[ωB97X-D3(BJ)] gaseous Rh(GeH2Cl)(CO)2: electric dipole moment = 0.92 D
[ωB97M-V without VV10//ωB97X-D3(BJ)] gaseous CrO2(OH)(OiPr), name: hydroxo(isopropoxo)dioxochromium: electric dipole moment = 2.78 D
[ωB97X-D3(BJ)] gaseous Nb(SiCl3)Br4: electric dipole moment = 0.80 D
[ωB97X-D3(BJ)] gaseous Ti(N(CH3)2)2(NH2NH)Cp: electric dipole moment = 2.54 D
[ωB97X-D3(BJ)] gaseous TiH3I: electric dipole moment = 0.42 D
[scalar-relativistic r2SCAN] an isolated pair of neutral La and Re atoms, lowest electronic state found, positive if the Re end is positive: dipole moment at R = 0.4 Å = -3.51 D, dipole moment at R = 0.45 Å = -4.86 D, dipole moment at R = 0.5 Å = -2.85 D, dipole moment at R = 0.6 Å = -0.72 D, dipole moment at R = 0.7 Å = -5.90 D, dipole moment at R = 0.8 Å = -3.39 D
[ωB97X-D3(BJ)] gaseous Rh(CH3CH(CH3)O)(PF3)2: electric dipole moment = 2.74 D
[ωB97X-D3(BJ)] gaseous Hf(N(CH3)2)3(HCOO): electric dipole moment = 0.38 D
[rev-vdW-DF2] gaseous Mo2F8S2, the dimer of MoSF4, from the crystal with space group Pca21, 24 formula units per primitive cell: electric dipole moment = 0.00 D
[ωB97X-D3(BJ)] gaseous Hf(N(CH3)2)3(SiCl3): electric dipole moment = 5.98 D
[ωB97X-D3(BJ)] gaseous OsO3(BCl2O)Cl: electric dipole moment = 1.53 D
[ωB97X-D3(BJ)] gaseous Ta((CH3)3CN)(N(CH3)2)2(SiCl3): electric dipole moment = 5.31 D
[ωB97X-D3(BJ)] gaseous Zr(CH3N(CH3)NH)Cl3: electric dipole moment = 6.02 D
[ωB97X-D3(BJ)] gaseous Ru(OC6H5)Cp(CO)2: electric dipole moment = 5.69 D
[ωB97X-D3(BJ)] gaseous Ga(CH3CH(CH3)O)F2: electric dipole moment = 3.01 D
[ωB97X-D3(BJ)] gaseous Ru(OH)Cl3: electric dipole moment = 1.57 D
[ωB97M-V without VV10//ωB97X-D3(BJ)] gaseous Pt(CO)2(NCMe), name: (acetonitrile)dicarbonylplatinum: electric dipole moment = 2.34 D
[ωB97X-D3(BJ)] gaseous Pt(SiF2CH3)(CH3)(CO)2: electric dipole moment = 3.76 D
[ωB97X-D3(BJ)] gaseous Ti(CH3NCH2)(N(CH3)2)Cl2: electric dipole moment = 6.89 D
[ωB97M-V without VV10//ωB97X-D3(BJ)] gaseous TaF4(NiPr2), name: (diisopropylamido)tetrafluorotantalum: electric dipole moment = 4.87 D
[ωB97X-D3(BJ)] gaseous SiHCl2SCH3: electric dipole moment = 1.24 D
[ωB97M-V without VV10//ωB97X-D3(BJ)] gaseous Pt(MeCp)HMe2, name: hydridodimethyl(methylcyclopentadienyl)platinum: electric dipole moment = 2.05 D
[ωB97X-D3(BJ)] gaseous Ni(SiHCl2)(acac), acac: acetylacetonate (remark: a ground state's spin is unsure): electric dipole moment = 2.79 D
[ωB97X-D3(BJ)] gaseous PtHI(PF3)3: electric dipole moment = 2.70 D